Compound  Symmetry  Case  Method  Result  experimental value
FeCo  Pnma  -  DFT (LDA)  density of states N(E) averaged over approximately EF ± 0.2 eV 1.023 states/eV per atom; near-EF spin polarization -65.16 %; maximum atom-resolved spin moment 2.662 μB  Fe0.5Co0.5 (alloy): ordered moment 2.9 μB (for Fe, neutron diffraction)
Mn4S3Se  P3m1, No. 156  in the Cd4S3Se lattice  DFT (PBEsol)  magnetic moment 2.50 μB per atom  -
NbMoS4  P2/m, No. 10  -  rev-vdW-DF2  n at 193 nm 1.606; k at 193 nm 1.969  -
UAl2  Fd-3m, No. 227  under uniaxial strain of +3% in the [001] direction, other dimensions fixed  HISS  density of states N(E) averaged over approximately EF ± 0.2 eV 0.276 states/eV per atom; near-EF spin polarization -33.94 %; maximum atom-resolved spin moment 2.530 μB  -
Zr5TaGe4  P4/m, No. 83  biaxial ε∥ = +1%, (001) plane  DFT (r2SCAN)  εzz (z normal to the (001) plane) -0.863 %  -
Y2TaNbO8  P2, No. 3  in the In2TaNbO8 lattice  HSE06+BSE  Eb^exc of the direct-exciton ground state 0.932 eV; EX (lowest bright state) 4.857 eV; R(589 nm) 14.14 %; n at 589 nm 2.206  -
Ni2AuIn  Pm-3m  -  LAK  density of states N(E) averaged over approximately EF ± 0.4 eV 0.570 states/eV per atom  -
CuMnCl3I  P1, No. 1  -  DFT (PBEsol)  magnetic moment 0.67 μB per atom  -
PbGe2Si5  Pmm2, No. 25  -  TASK  median optical excitation energy 4.160 eV  -
Mg2CdZnS4  P1  -  hybrid DFT (HSE06)  calculated band-gap energy 3.24 eV  -
LaCoGe3  I4mm, No. 107  biaxial ε∥ = +1%, (001) plane  DFT (r2SCAN)  εzz (z normal to the (001) plane) -0.701 %  -
YOBr  P4/nmm, No. 129  in the SbOBr lattice  r²SCAN+rVV10  calculated band-gap energy 4.95 eV  -